Computed values

orthorhombic Fr₃TiF₆ in Immm | r2SCAN+U | calculated smallest direct band-gap energy E_g,dir 1.89 eV | calculated E_g (with SOC) 1.85 eV
CaTeO3 in P21/c | r2SCAN | calculated smallest direct band-gap energy E_g,dir 3.60 eV | calculated E_g (with SOC) 3.60 eV